TlF3·H2O in Cm / r²SCAN+rVV10 / incompressibility 60 GPa